Calculations on the aqueous species Mg(C2H5O7P2)(H2O)4⁻ (octahedral, singlet, ligand bound by 2 phosphoryl O, protonated at alcohol O and phosphoryl O; ligand, in any protonation state: 1-hydroxyethane-1,1-diphosphonate) with ωB97M-V/SMD//B3LYP-D4 with no outer waters yield a smallest Wiberg bond order of the Mg–O–P bonds to the ligand of 0.10, a maximal Wiberg bond index from Mg to a ligand phosphoryl O atom of 0.11 and a Wiberg bond order between Mg and coordinated water of 0.09.
Calculations on SiMe3(NMe2) adsorbed on bare monoclinic ZrO2(001) (coverage 0.93 per nm², intact) with r2SCAN+rVV10 (remark: not checked against measurements; the surface is metastable, as it has a lower form; a bond of the surface opens) yield an adsorption energy, negative when adsorption is favourable of -1.76 eV.
With optB86b-vdW on r2SCAN geometries, we obtain for Os migration by the vacancy mechanism in TaN in P-62m (on Ta's site, paired with a vacancy of Ta) (remark: the same calculation in r2SCAN missed its lab check; may not be converged with the cell's size) a diffusion activation energy at constant vacancy concentration of 3.37 eV.
With r2SCAN+rVV10, we obtain for (Be, Zr) co-doped layered hexagonal AlN with 12.5% Be and 12.5% Zr on the cation sites, layers held flat (stress-free, one quasi-random Al36Be6Zr6N48 cell) an average Bader charge of Al of 2.52 e, an average Bader charge of Zr of 2.30 e, an average Bader charge of Be of 1.74 e and an average Bader charge of N of -2.39 e.
Calculations on W on Zn's site with added H near the interface of amorphous HfO2 on amorphous InGaZn4O7 (0.3 Å into the amorphous HfO2 from interface 1) with HSE06 (remark: one site in one model; the passivant doesn't stay bonded at the defect) yield a net spin moment, q = +5 of 0.00 μB.
With DD-PBE0 on HSE06 geometries, we obtain for a Ca-for-Al substitution in corundum (Al2O3) (charge +2, spin 3/2, about C3 symmetry, nucleus: O with 4 Al at 1.85 to 1.99 Å, 2.65 Å from the atom with the most spin, mean of 3 alike) (remark: the ground state is unsure) an isotropic ¹⁷O HFCC of -0.91 MHz, an A_dip(¹⁷O) (A∥ = A_iso + 2A_dip) of -1.12 MHz, a nuclear quadrupole coupling constant of ¹⁷O of 2.21 MHz and an integrated spin magnetization in the atom's Voronoi volume of 0.017 electrons.
Calculations on an ordered monolayer of the sulfonic acid C6H6O3S (R-SO3H → RSO3* + H*, R = phenyl, H* on a surface anion) on unpassivated (110) face of rutile-structured TiO2 (2.61 molecules per nm², 1 per cell) with optB88-vdW on rev-vdW-DF2 geometries (remark: this kind of calculation missed its lab check; sensitive to the slab's thickness; such changes were mostly too negative) yield a coating-induced vacuum level shift without band bending of -1.19 eV.
With RPBE, we obtain for diffusion of Ru along the Σ11 (113)[1-10] symmetric tilt GB in fcc Cu (remark: the same calculation in r2SCAN missed its lab check) a Ru_Cu–V_Cu pair migration barrier along [1-10] of 0.67 eV and a Ru_Cu–V_Cu pair migration barrier along [33-2] of 1.09 eV.
Calculations on the Si(OCH3)4 + HBr → SiBr(OCH3)3 + CH3OH TS (protolysis, gas phase) (singlet path) with ωB97X-D3(BJ) yield a d(H–O) of the forming bond of 0.98 Å and a MBO of the forming H–O bond of 0.86.
With PBE0-D3(BJ) on r2SCAN+rVV10 geometries, we obtain for one HCl molecule in amorphous SiO2 of ordinary density, built by bond switching (at one cell's bottleneck, in a ring of 9 Si and 9 O atoms, centred 1.92 Å from the nearest atom of the undisturbed glass, closest contact H to O 2.20 Å) (remark: not checked against measurements; the glass is a bond-switching model) a gas permeation barrier, taken as the maximum insertion energy along the easiest path through the glass with respect to the free gas of 1.37 eV and a migration barrier from the lowest-energy site to the highest saddle point on the most favorable path through the glass of 1.80 eV.
With HSE06, we obtain for a regular Si atom (as a self-trapping site) near the interface of SiO2 on Si3N4 (5.4 Å into the amorphous Si3N4 from interface 1, at a site bonded to 4 N, Fermi level at the VBM of amorphous Si3N4) (remark: one site in one model; not checked against measurements) a formation energy for charge 0 with the neutral as-built site as zero of 0.00 eV.
With ωB97M-V/SMD//B3LYP-D4, we obtain for the aqueous cleavage of the Ti-O bond of TiF3-OSi(OH)3 (a cluster model of a silicate of Ti) by HF (3 further explicit waters, etchant at 1 mol/L, a path on which the metal first binds the new group) (remark: this method missed its lab check; the metal has fewer neighbors than in many solids, so may react far more easily than its film; the metal may hold too few waters; ωB97M-V's barriers on metals are below measured ones; forms with a further bridge, which can be much lower, were left out) a Δ‡G at 25 °C (greatest increase from the reactants or any preceding local minimum) of 40.8 kJ/mol and a log10(k_Eyring/s⁻¹) per bond at 25 °C with 1 mol/L etchant of 5.6.
With B2GP-PLYP-D3(BJ)//ωB97X-D3(BJ), we obtain for gaseous Cr(CO)4(PH3) (name: tetracarbonyl(phosphine)chromium) (remark: not checked against measurements; spin-contaminated) an anion VDE of 1.63 eV.
Calculations on adsorbed Re cluster of size n = 6 on Pt(111) (lowest form found, unreacted with the surface) with RPBE (remark: the same calculation in r2SCAN+rVV10 missed its lab check) yield an E_b/n relative to isolated adatoms (positive = attractive) of 1.12 eV, a reaction energy for cluster(N) → cluster(N−1) + isolated adatom, all adsorbed of 1.21 eV, a formation energy per metal atom (reference: bulk metal) of 1.41 eV, a cluster binding energy per atom with respect to atoms in vacuum (> 0 if bound) of 5.64 eV, a ΔE of fission into supported clusters of size 4 and 2 of 2.09 eV and a ΔE of fission into supported clusters of size 3 and 3 of 2.24 eV.
With a mean-field microkinetic model on r2SCAN+rVV10//rev-vdW-DF2 (worse than guessing on published processes), we obtain for thermal ALD of CuAl2 on Al/Cu-terminated θ-CuAl2(101) from [Cu(iPr-amd)]2, then AlI3, then H2 (doses: 10 Pa for 2 s then 100 Pa for 10 s then 100 Pa for 10 s, with 5 s purges, iPr-amd: N,N'-diisopropylacetamidinate) (remark: this model missed its lab check; growth from the precursor alone may be false; the precursor already loosens a ligand as it lands; the model has no sink for the precursor's carbon, so any that stays limits growth; saturation is unsure, as dense layers rebuild the surface; no growth of CuAl2, with solid AlN favoured; that may be false, as this functional puts deposition too far uphill) a net growth per cycle (GPC) of Al at 100 °C of 0.00 atoms/nm² and a net growth per cycle (GPC) of Cu at 100 °C of 0.025 atoms/nm².
Calculations on a Cl atom (in Cl4W; bonded to W, and to Hf of the surface; Cl-W 2.44 Å, Cl-surface Hf 2.73 Å; one of 2 alike) of the adsorbed product of the step O-H* + WCl5 → O-WCl4* + HCl on hydroxyl-covered monoclinic HfO2(-111) with OH densities of 2.3 nm⁻² (terminal) and 2.3 nm⁻² (bridging) (coverage 0.76 per nm²) with HSE06 ΔSCF on r2SCAN+rVV10 geometries (remark: not checked against measurements; the product may have lower forms) yield a Cl 2p3/2 binding energy shift relative to Cl bonded to H in gas-phase HCl of -3.38 eV.